1. trigonal cobalt(II) metaphosphate (CoP2O6) [P-31m]: TPSSh (remark: not the ground state) net spin moment 0.33 Bohr magnetons per atom
2. hexagonal NbRu3 [P63/mmc], lattice parameters set to VRu3 values: r2SCAN (remark: without LO-TO splitting) highest phonon wavenumber at q = 0 (without LO–TO splitting) 265 cm-1
3. tetragonal Cu2ZnGeTe4 [I-42m], uniaxial strain ε = -3% along [110]: r2SCAN cell parameter a 5.939 Å, cell length c 12.18 Å, volumetric mass density 5.996 g/cc, average nearest-neighbour interatomic distance 2.567 Å, minimum first-shell distance around Ge 2.631 Å, longest Ge–neighbour distance in the first coordination sphere 2.647 Å; vs observed: unstrained Cu2ZnGeTe4 (I-42m): a = 5.954 Å (reported as stannite, Cu/Zn disorder likely, X-ray diffraction); unstrained Cu2ZnGeTe4 (stannite, I-42m): density 6.067 g/cm³ (300 K, X-ray)
4. rhombohedral ordered Mg0.5Zn0.5S0.75Se0.25 [R3m]: PBEsol softest optical mode frequency at q = 0 (negative if unstable) 49.21 cm-1, isotropic average of the lattice thermal conductivity tensor at 300 K 10.49 W/(m·K), phonon thermal conductivity perpendicular to the c-axis at 300 K 12.75 W/(m·K), mean κ_lat of the monoisotopic crystal at T = 300 K 10.88 W/(m·K)
5. Al3Ga2P3Se3 [Pmm2]: LDA direction-averaged hole mass m_h (harmonic mean) 0.657 m_e, energy of mixing ΔE_mix (reference states: Ga5P3Se3 and Al5P3Se3, both in space group Pmm2) -6.353 meV atom⁻¹
6. cubic LiZrRuAs [F-43m]: HSE06 electron effective mass m* 0.65 m_e
7. monoclinic Cu2HgSiSeS2Te [Cm]: r2SCAN calculated energy band gap 0.50 eV
8. trigonal ZrSn2S3Se3 [P3m1], (0001) biaxial strain, ε_∥ = +1%, ε_⊥ = 0: DD-r2SCANH calculated energy band gap 1.57 eV